Computed values

indium zinc oxide (amorphous, 1 In per 3 Zn), O atom (bonded to 1 In and 3 Zn; 3.66 Å from the defect) at an O vacancy holding one H (charge +1; as H on metal; the missing O was bonded to 1 In and 3 Zn; nearest metals Zn at 2.0 Å, Zn at 2.0 Å, In at 2.4 Å, Zn at 2.4 Å and Zn at 3.2 Å) by r2SCAN (remark: not checked against measurements; a learned potential made the glass; without the cell's charged background, about 0.2 eV higher per unit of positive charge; with the core hole its sign may differ) -> initial-state contribution to the O 1s binding energy shift from the average over O atoms in the defect-free film 0.19 eV, initial-state oxygen 1s core-electron binding energy minus that of the same atom without the defect 0.04 eV
amorphous In-Ga-Zn oxide (In:Ga:Zn = 10:1:1), O atom (bonded to 2 In and 1 Ga; 3.59 Å from the defect) at an O vacancy holding one H (charge -1; as H on metal; the missing O was bonded to 3 In; nearest metals Ga at 1.6 Å, In at 2.1 Å, In at 2.1 Å, In at 2.2 Å and In at 3.9 Å) by r2SCAN (remark: not checked against measurements; a learned potential made the glass; it may ionize in a larger cell; metals trap two of the electrons, and in HSE06 such forms are almost never as stable as charge +1; without the cell's charged background, about 0.2 eV higher per unit of positive charge; with the core hole its sign may differ) -> initial-state contribution to the O 1s binding energy shift from the average over O atoms in the defect-free film 0.15 eV, initial-state oxygen 1s core-electron binding energy minus that of the same atom without the defect -0.01 eV
a-InGaZnO4 cooled at a rate of 270 × 10¹² K/s, O atom (bonded to 1 In and 2 Zn; 3.69 Å from the defect) at an O vacancy holding two H (charge +2; as one H on metal and a hydroxyl; the missing O was bonded to 3 Zn; nearest metals Zn at 1.8 Å, Zn at 2.2 Å, Zn at 2.5 Å, Zn at 3.2 Å and In at 3.7 Å) by r2SCAN (remark: not checked against measurements; a learned potential made the glass; without the cell's charged background, about 0.2 eV higher per unit of positive charge; with the core hole its sign may differ) -> initial-state contribution to the O 1s binding energy shift from the average over O atoms in the defect-free film 0.01 eV, initial-state oxygen 1s core-electron binding energy minus that of the same atom without the defect 0.22 eV
non-crystalline In–Ga–Zn oxide with [In]:[Ga]:[Zn] = 1:3:2, O atom (bonded to 1 In and 2 Zn; 3.33 Å from the defect) at an O vacancy (charge +2; the missing O was bonded to 1 In and 2 Ga; nearest metals Ga at 2.2 Å, In at 2.6 Å, Ga at 3.0 Å, Zn at 3.4 Å and In at 3.5 Å) by r2SCAN (remark: not checked against measurements; a learned potential made the glass; includes a lasting rearrangement of the glass; without the cell's charged background, about 0.2 eV higher per unit of positive charge; with the core hole its sign may differ) -> initial-state contribution to the O 1s binding energy shift from the average over O atoms in the defect-free film -0.51 eV, initial-state oxygen 1s core-electron binding energy minus that of the same atom without the defect 0.10 eV
amorphous In-Ga-Zn oxide (In:Ga:Zn = 2:1:1), O atom (bonded to 2 In, 1 Ga and 1 Zn; 2.72 Å from the defect) at interstitial H (charge +1; as a hydroxyl; nearest metals Zn at 2.5 Å, In at 2.6 Å, In at 2.7 Å, In at 2.9 Å and In at 3.2 Å) by r2SCAN (remark: not checked against measurements; a learned potential made the glass; without the cell's charged background, about 0.2 eV higher per unit of positive charge; with the core hole its sign may differ) -> initial-state contribution to the O 1s binding energy shift from the average over O atoms in the defect-free film 0.27 eV, initial-state oxygen 1s core-electron binding energy minus that of the same atom without the defect 0.03 eV
amorphous In-Ga-Zn oxide (In:Ga:Zn = 1:2:1), O atom (bonded to 2 In and 2 Ga; 3.92 Å from the defect) at an O vacancy (charge 0; the missing O was bonded to 1 In and 2 Ga; nearest metals In at 1.6 Å, Ga at 1.7 Å, Ga at 2.1 Å, Ga at 3.5 Å and Ga at 3.7 Å) by r2SCAN (remark: not checked against measurements; a learned potential made the glass; with the core hole its sign may differ) -> initial-state contribution to the O 1s binding energy shift from the average over O atoms in the defect-free film -0.20 eV, initial-state oxygen 1s core-electron binding energy minus that of the same atom without the defect 0.16 eV
non-crystalline In–Ga–Zn oxide with [In]:[Ga]:[Zn] = 1:3:6, O atom (bonded to 2 Ga and 1 Zn; 3.23 Å from the defect) at interstitial H (charge -1; as a hydroxyl; nearest metals Zn at 2.4 Å, Ga at 2.4 Å, Zn at 2.6 Å, Ga at 2.9 Å and Zn at 3.2 Å) by r2SCAN (remark: not checked against measurements; a learned potential made the glass; it may ionize in a larger cell; metals trap two of the electrons, and in HSE06 such forms are almost never as stable as charge +1; without the cell's charged background, about 0.2 eV higher per unit of positive charge; with the core hole its sign may differ) -> initial-state contribution to the O 1s binding energy shift from the average over O atoms in the defect-free film -0.40 eV, initial-state oxygen 1s core-electron binding energy minus that of the same atom without the defect -0.64 eV
non-crystalline In–Ga–Zn oxide with [In]:[Ga]:[Zn] = 4:1:1, O atom (bonded to 2 In and 2 Ga; 2.92 Å from the defect) at an O vacancy holding one H (charge -1; as H on metal; the missing O was bonded to 2 In and 2 Ga; nearest metals Ga at 1.8 Å, Ga at 2.2 Å, In at 2.3 Å, In at 2.3 Å and Ga at 3.4 Å) by r2SCAN (remark: not checked against measurements; a learned potential made the glass; the structure isn't a minimum in HSE06; it may ionize in a larger cell; metals trap two of the electrons, and in HSE06 such forms are almost never as stable as charge +1; without the cell's charged background, about 0.2 eV higher per unit of positive charge; with the core hole its sign may differ) -> initial-state contribution to the O 1s binding energy shift from the average over O atoms in the defect-free film 0.13 eV, initial-state oxygen 1s core-electron binding energy minus that of the same atom without the defect 0.07 eV